Computed values

Q: What does LAK on r2SCAN geometries give for a Ga atom (bonded to 4 O; 3.92 Å from the defect) at interstitial H (charge -1; as a hydroxyl; nearest metals Ga at 2.4 Å, Ga at 2.6 Å, Zn at 2.9 Å, In at 2.9 Å and Zn at 3.0 Å) in glassy InGaZnO4 (remark: such values missed their lab check; a learned potential made the glass; it may ionize in a larger cell; metals trap two of the electrons, and in HSE06 such forms are almost never as stable as charge +1; includes a lasting rearrangement of the glass)?
A: The ⁷¹Ga quadrupole coupling constant (C_Q) is 13.5 MHz.